First-principles data

At the r²SCAN+SOC level, the (110) surface of SrZrPd2 (P4/mmm) (7.2 Å film) (remark: doubtful: it includes the strain energy of another functional's geometry) shows a surface energy per unit area of 0.90 J/m^2.
According to DFT (r2SCAN), theta-CuGa₂(001) surface (P4/mmm) (film thickness 17.3 Å) has a surface energy per unit area of 1.11 J/m^2.
According to DFT-PBEsol, PdZnIn₄(101) surface (P4/mmm) (film thickness 14.8 Å) has a surface energy per unit area of 0.74 J/m^2.
At the PET-OMat-S (machine-learned potential) level, the (010) surface of Ti2NbMo3 (Amm2) (4.4 Å film) shows a surface energy per unit area of 2.19 J/m^2.
According to MACE-MPA-0 (machine-learned potential), Sr₂IrZn(11-20) surface (R3m) (film thickness 6.5 Å) has a surface energy per unit area of 0.64 J/m^2.
According to PET-OMat-S (machine-learned potential), Mg₂HgS₃(010) surface (Fdd2) (film thickness 6.1 Å) has a surface energy per unit area of 0.40 J/m^2.
According to PET-MAD-S 1.6 (machine-learned potential), the (010) surface of CaAg2GeF8 (Cmmm) (3.8 Å film) has a surface energy per unit area of 0.11 J/m^2.
At the SevenNet-0 (machine-learned potential) level, MgNbCo₂(110) surface (Fm-3m) (film thickness 6.3 Å) shows a surface energy per unit area of 1.58 J/m^2.
At the DFT (r2SCAN) level, Sc₅RuAu₄(110) surface (P4/mmm) (film thickness 9.3 Å) shows a surface energy per unit area of 1.35 J/m^2.
At the hybrid DFT (HSE06) level, TiW₄(110) surface (I4/m) (film thickness 19.9 Å) (remark: doubtful: it includes the strain energy of another functional's geometry) shows a surface energy per unit area of 4.15 J/m^2.
At the PBEsol+D3 level, the (100) surface of SnTe3 (P4/nmm) (4.4 Å film) (remark: doubtful: it includes the strain energy of another functional's geometry) shows a surface energy per unit area of 0.55 J/m^2.
At the DFT (LDA) level, RbZnI₃(001) surface (C2/m) (film thickness 5.8 Å) (remark: doubtful: it includes the strain energy of another functional's geometry) shows a surface energy per unit area of 0.10 J/m^2.